1. YBiPuO2 (I4mm): r2SCAN meta-GGA mean Bader basin volume V_Bader of Y 14.5 Å^3, mean Bader basin volume V_Bader of Bi 42.4 Å^3, mean Bader basin volume V_Bader of Pu 20.0 Å^3, mean Bader basin volume V_Bader of O 12.8 Å^3
2. F7IrTl3 (Cm): r2SCAN+rVV10 mean Bader basin volume V_Bader of Tl 29.4 Å^3, mean Bader basin volume V_Bader of Ir 12.3 Å^3, mean Bader basin volume V_Bader of F 14.8 Å^3
3. ordered Ba0.5Sr0.5RhIn2 (Amm2): r2SCAN meta-GGA mean Bader basin volume V_Bader of Ba 26.7 Å^3, mean Bader basin volume V_Bader of Sr 20.2 Å^3, mean Bader basin volume V_Bader of Rh 24.5 Å^3, mean Bader basin volume V_Bader of In 26.2 Å^3
4. Hg2TcF5 (C2/m): r2SCAN+rVV10 mean Bader basin volume V_Bader of Hg 27.0 Å^3, mean Bader basin volume V_Bader of Tc 11.1 Å^3, mean Bader basin volume V_Bader of F 14.8 Å^3
5. LaRb2Se4U (P2/m): r2SCAN+rVV10 mean Bader basin volume V_Bader of Rb 28.9 Å^3, mean Bader basin volume V_Bader of La 22.4 Å^3, mean Bader basin volume V_Bader of U 23.3 Å^3, mean Bader basin volume V_Bader of Se 39.9 Å^3
6. Hf3P4Pd4 (Pm): r2SCAN meta-GGA mean Bader basin volume V_Bader of Hf 13.0 Å^3, mean Bader basin volume V_Bader of Pd 17.2 Å^3, mean Bader basin volume V_Bader of P 18.7 Å^3
7. CuPdSe2 (P-1): r2SCAN meta-GGA mean Bader basin volume V_Bader of Cu 13.0 Å^3, mean Bader basin volume V_Bader of Pd 20.0 Å^3, mean Bader basin volume V_Bader of Se 25.2 Å^3
8. MgNbRuIn (F-43m): r2SCAN meta-GGA mean Bader basin volume V_Bader of Mg 5.4 Å^3, mean Bader basin volume V_Bader of Nb 17.8 Å^3, mean Bader basin volume V_Bader of Ru 23.5 Å^3, mean Bader basin volume V_Bader of In 20.7 Å^3
9. B8Ir4Nb3V5 (Pm): r2SCAN meta-GGA mean Bader basin volume V_Bader of Nb 11.7 Å^3, mean Bader basin volume V_Bader of V 8.8 Å^3, mean Bader basin volume V_Bader of Ir 17.6 Å^3, mean Bader basin volume V_Bader of B 8.4 Å^3
10. F10Ni3Rb4 (I4/mmm): r2SCAN+U mean Bader basin volume V_Bader of Rb 22.7 Å^3, mean Bader basin volume V_Bader of Ni 8.8 Å^3, mean Bader basin volume V_Bader of F 13.3 Å^3
11. Cu3La2P4Pd (P-4m2): r2SCAN meta-GGA mean Bader basin volume V_Bader of La 20.2 Å^3, mean Bader basin volume V_Bader of Pd 17.5 Å^3, mean Bader basin volume V_Bader of Cu 12.4 Å^3, mean Bader basin volume V_Bader of P 18.9 Å^3
12. bismuth chloride (P-31m): r2SCAN+rVV10 mean Bader basin volume V_Bader of Bi 20.3 Å^3, mean Bader basin volume V_Bader of Cl 33.6 Å^3
13. PdRhZn4 (C2/m): r2SCAN meta-GGA mean Bader basin volume V_Bader of Rh 17.2 Å^3, mean Bader basin volume V_Bader of Pd 17.2 Å^3, mean Bader basin volume V_Bader of Zn 12.0 Å^3
14. AgCl5CuTl2 (Cmc2_1): r2SCAN+U+rVV10 mean Bader basin volume V_Bader of Tl 27.3 Å^3, mean Bader basin volume V_Bader of Ag 18.6 Å^3, mean Bader basin volume V_Bader of Cu 13.3 Å^3, mean Bader basin volume V_Bader of Cl 26.9 Å^3
15. ScNi15Al4 (P4/mmm): r2SCAN meta-GGA mean Bader basin volume V_Bader of Sc 9.1 Å^3, mean Bader basin volume V_Bader of Ni 13.0 Å^3, mean Bader basin volume V_Bader of Al 5.1 Å^3
16. LiBeInBr4 (P21/m): r2SCAN+rVV10 mean Bader basin volume V_Bader of Li 4.2 Å^3, mean Bader basin volume V_Bader of Be 2.1 Å^3, mean Bader basin volume V_Bader of In 30.6 Å^3, mean Bader basin volume V_Bader of Br 37.3 Å^3
17. Ba2Ge2Sr (Immm): r2SCAN meta-GGA mean Bader basin volume V_Bader of Ba 32.3 Å^3, mean Bader basin volume V_Bader of Sr 24.8 Å^3, mean Bader basin volume V_Bader of Ge 43.9 Å^3
18. AcKSeTe (R3m): r2SCAN+rVV10 mean Bader basin volume V_Bader of K 22.6 Å^3, mean Bader basin volume V_Bader of Ac 27.0 Å^3, mean Bader basin volume V_Bader of Te 54.0 Å^3, mean Bader basin volume V_Bader of Se 45.3 Å^3
19. Y4MgIn3 (I4/mmm): r2SCAN meta-GGA mean Bader basin volume V_Bader of Y 19.5 Å^3, mean Bader basin volume V_Bader of Mg 20.3 Å^3, mean Bader basin volume V_Bader of In 38.1 Å^3
20. La2Ir5B4 (Fmmm): r2SCAN meta-GGA mean Bader basin volume V_Bader of La 19.1 Å^3, mean Bader basin volume V_Bader of Ir 17.9 Å^3, mean Bader basin volume V_Bader of B 7.9 Å^3
21. GaZr2 (P6_3/mmc): r2SCAN meta-GGA mean Bader basin volume V_Bader of Zr 18.0 Å^3, mean Bader basin volume V_Bader of Ga 23.9 Å^3
22. As2Cu4O9 (Pnma): r2SCAN+U mean Bader basin volume V_Bader of Cu 10.8 Å^3, mean Bader basin volume V_Bader of As 7.7 Å^3, mean Bader basin volume V_Bader of O 13.9 Å^3
23. AlGeMn6 (Pm-3): r2SCAN meta-GGA mean Bader basin volume V_Bader of Mn 13.8 Å^3, mean Bader basin volume V_Bader of Al 12.6 Å^3, mean Bader basin volume V_Bader of Ge 18.4 Å^3
24. CeK4Se8Y3 (R-3m): r2SCAN+rVV10 mean Bader basin volume V_Bader of K 21.4 Å^3, mean Bader basin volume V_Bader of Ce 21.0 Å^3, mean Bader basin volume V_Bader of Y 15.4 Å^3, mean Bader basin volume V_Bader of Se 39.3 Å^3